Calculated properties

Task: estimate the PET-OMat-S+D3(BJ) (machine-learned potential) result for rhombohedral CdZn4SeTe4 (space group R3m).
Answer: G_VRH 17.92 GPa, Hill-averaged Young's modulus 47.71 GPa, elastic stiffness constant C11 74.21 GPa, elastic stiffness constant C12 33.93 GPa, elastic stiffness constant C13 29.84 GPa and elastic stiffness constant C33 88.99 GPa

Q: What does SevenNet-0 (machine-learned potential) give for HfTi2Si3 (space group C2)?
A: The G_VRH is 58.15 GPa, the Hill-averaged Young's modulus is 152.0 GPa, the maximum zone-centre vibrational frequency of the computational cell is 427.4 cm⁻¹, the excess enthalpy over a mechanical mixture of Cmcm TiSi and Cmcm HfSi is 19.85 meV/atom, the νH is 0.307 and the longitudinal acoustic velocity (polycrystalline average) is 5.746 km s⁻¹.

Q: What does PET-MAD-S 1.6 (machine-learned potential) give for orthorhombic ordered AlAs0.5Sb0.5 (space group Pmc2_1)?
A: The G_VRH is 32.90 GPa, the Hill-averaged Young's modulus is 83.24 GPa, the νH is 0.265, the Vickers hardness (empirical model) is 4.967 GPa, the longitudinal acoustic velocity (polycrystalline average) is 5.084 km s⁻¹ and the S-wave velocity of the polycrystalline material is 2.874 km s⁻¹.

Q: What does PET-OMat-S (machine-learned potential) give for hexagonal Ca3Sb2P (space group P6_3)?
A: The G_VRH is 19.13 GPa, the Hill-averaged Young's modulus is 49.65 GPa, the maximum zone-centre vibrational frequency of the computational cell is 272.1 cm⁻¹, the excess enthalpy over a mechanical mixture of P-62m CaP and P-62m CaSb is 53.15 meV/atom, the νH is 0.297 and the longitudinal acoustic velocity (polycrystalline average) is 4.278 km s⁻¹.

Task: estimate the PET-OMat-S (machine-learned potential) result for orthorhombic RuPd5Pt3 (space group Imm2).
Answer: G_VRH 61.45 GPa, Hill-averaged Young's modulus 166.6 GPa, maximum zone-centre vibrational frequency of the computational cell 194.7 cm⁻¹, excess enthalpy over a mechanical mixture of I4/mmm RuPt8 and I4/mmm RuPd8 -20.70 meV/atom, νH 0.356 and longitudinal acoustic velocity (polycrystalline average) 4.306 km s⁻¹

Q: What does DFT (PBEsol) give for tetragonal ordered Sc0.625In0.375N (space group P4mm)?
A: The G_VRH is 131.1 GPa, the Hill-averaged Young's modulus is 322.3 GPa, the elastic stiffness constant C11 is 394.5 GPa, the elastic stiffness constant C12 is 84.25 GPa and the elastic stiffness constant C13 is 124.8 GPa.

Q: What does PET-OMat-S (machine-learned potential) give for orthorhombic Cu5AuSn2 (space group Amm2)?
A: The G_VRH is 27.34 GPa, the Hill-averaged Young's modulus is 75.21 GPa and the νH is 0.376.

Q: What does MACE-MPA-0 (machine-learned potential) give for orthorhombic Rb3Na6SbAs2O12 (space group I222)?
A: The G_VRH is 18.93 GPa, the Hill-averaged Young's modulus is 48.77 GPa, the maximum zone-centre vibrational frequency of the computational cell is 766.0 cm⁻¹, the excess enthalpy over a mechanical mixture of I-42m RbNa2SbO4 and I-42m RbNa2AsO4 is 2.481 meV/atom, the νH is 0.288 and the longitudinal acoustic velocity (polycrystalline average) is 4.277 km s⁻¹.